amorphous SiO2 with 4.1 OH/nm², bis(ethylcyclopentadienyl)ruthenium adsorbed on a full inhibitor layer of (tert-butyl)(dimethylamino)dimethylsilane (bound by SiMe2(tBu)(NMe2) + H* → SiC6H15* + C2H7N; 2.1 per nm²), less one molecule per cell,, in-plane cell area 1.45 nm²
functional: transition-state theory on ωB97M-V//r²SCAN+rVV10
remark: not checked against measurements; one patch of a glass that a learned potential made; the slab has a lower form; with estimated vibrations
Arrhenius activation energy of molecular desorption at 250 °C: 0.94 eV
150 °C rate constant for desorption as the intact molecule, as log10(k/s⁻¹): 7.0
250 °C rate constant for desorption as the intact molecule, as log10(k/s⁻¹): 9.1
350 °C rate constant for desorption as the intact molecule, as log10(k/s⁻¹): 10.6

amorphous Si3N4 with 4.3 NH2 and 4.3 NH per nm², (1,3-cyclohexadiene)(methylcyclopentadienyl)iridium adsorbed, 1.16 nm² cell
functional: transition-state theory on rev-vdW-DF2//r²SCAN+rVV10
remark: not checked against measurements; one patch of a glass that a learned potential made; the slab has a lower form
Arrhenius activation energy of molecular desorption at 250 °C: 0.71 eV
150 °C rate constant for desorption as the intact molecule, as log10(k/s⁻¹): 9.7
250 °C rate constant for desorption as the intact molecule, as log10(k/s⁻¹): 11.4
350 °C rate constant for desorption as the intact molecule, as log10(k/s⁻¹): 12.4